{"formula": "In5AlSb6", "sg": "P3m1, No. 156", "xc": "DFT (r2SCAN)", "density [g/cm³]": 5.388, "mean distance to the nearest neighbour [Å]": 2.793, "lattice constant a [Å]": 4.575, "lattice constant c [Å]": 22.64, "mean distance from the Sb site to its 4 nearest neighbours [Å]": 2.812}
{"formula": "Ag2ScF5", "sg": "Immm, No. 71", "case": "pressurized to 1.5 GPa", "xc": "hybrid DFT (HSE06)", "theoretical smallest direct gap [eV]": 3.563}
{"formula": "WMoPt4", "sg": "P4/mmm, No. 123", "xc": "r²SCAN-L", "volume [Å³ per atom]": 15.6}
{"formula": "Mg4Al3GaAs4O4", "sg": "P1, No. 1", "xc": "DFT (PBEsol)", "volume [Å³ per atom]": 16.6}
{"formula": "ScAlN2", "sg": "Pmmn, No. 59", "xc": "TASK", "theoretical smallest direct gap [eV]": 1.752}
{"formula": "VMo3Cu4Al4", "sg": "I4mm, No. 107", "xc": "DFT (r2SCAN)", "density of states within about 0.4 eV of the Fermi level [states/eV per atom]": 0.442}
{"formula": "YSc2Ga2N5", "sg": "R-3m, No. 166", "xc": "GW (G₀W₀@r²SCAN)", "theoretical smallest direct gap [eV]": 2.578}
{"formula": "BaZnO2", "sg": "Cmcm", "case": "at 10 GPa", "xc": "DFT (PBEsol)", "lowest optical phonon at the zone centre (negative if imaginary) [cm⁻¹]": 96.90, "mean lattice thermal conductivity at 300 K [W/(m K)]": 7.125, "mean lattice thermal conductivity at 300 K with a single isotope of each element [W/(m K)]": 7.194}